{"formula": "LiTlCuFeSe3", "sg": "Pma2, No. 28", "xc": "r2SCAN", "density [g/cc]": 5.84, "cohesive energy [eV atom⁻¹]": 3.42}
{"formula": "YNiIn", "sg": "P-62m, No. 189", "xc": "r2SCAN", "density [g/cc]": 7.26, "energy relative to competing phases [meV per atom]": 3, "cohesive energy [eV atom⁻¹]": 4.27, "total DOS at the Fermi energy [per eV per atom]": 0.88}
{"formula": "Tl2AuTaTe4", "sg": "I-42m, No. 121", "xc": "r2SCAN+rVV10", "density [g/cc]": 8.67, "cohesive energy [eV atom⁻¹]": 3.63}
{"formula": "FeI2", "sg": "C2/m", "xc": "r2SCAN+U+rVV10", "density [g/cc]": 5.30, "energy relative to competing phases [meV per atom]": -198, "experiment": "FeI2 (hexagonal, P-3m1): density = 5315 kg/m³ (298 K)"}
{"formula": "NaMgSb", "sg": "F-43m, No. 216", "xc": "r2SCAN", "density [g/cc]": 3.37, "energy relative to competing phases [meV per atom]": 69, "cohesive energy [eV atom⁻¹]": 2.37}
{"formula": "Lu3H2O3F", "sg": "P42mc, No. 105", "xc": "r2SCAN+rVV10", "density [g/cc]": 9.45, "energy relative to competing phases [meV per atom]": 42, "cohesive energy [eV atom⁻¹]": 6.13}
{"formula": "Rb2LiLaBr6", "sg": "Fm-3m, No. 225", "xc": "r2SCAN", "density [g/cc]": 3.74, "energy relative to competing phases [meV per atom]": 54, "cohesive energy [eV atom⁻¹]": 3.55, "experiment": "Rb2LiLaBr6 (elpasolite, Fm-3m): density = 3.9 g/cm³ (single crystal, Ce-doped)"}
{"formula": "Bi2ZnSe4", "sg": "Fd-3m, No. 227", "xc": "r2SCAN", "density [g/cc]": 6.67, "energy relative to competing phases [meV per atom]": 78, "cohesive energy [eV atom⁻¹]": 2.78}
{"formula": "Zr5Sn3Ge", "sg": "P63/mcm, No. 193", "xc": "r2SCAN", "density [g/cc]": 7.60, "energy relative to competing phases [meV per atom]": -59, "cohesive energy [eV atom⁻¹]": 5.46, "total DOS at the Fermi energy [per eV per atom]": 0.50}
{"formula": "Co5Se4", "sg": "P4mm", "xc": "r2SCAN", "density [g/cc]": 6.32, "cohesive energy [eV atom⁻¹]": 3.89, "total DOS at the Fermi energy [per eV per atom]": 0.162}
{"formula": "KMn4AsTe3", "sg": "Cmcm", "xc": "r2SCAN+rVV10", "density [g/cc]": 4.85, "cohesive energy [eV atom⁻¹]": 3.48}
{"formula": "SrPt", "sg": "Fd-3m, No. 227", "xc": "r2SCAN", "density [g/cc]": 10.34, "energy relative to competing phases [meV per atom]": 451, "cohesive energy [eV atom⁻¹]": 4.19, "total DOS at the Fermi energy [per eV per atom]": 0.53}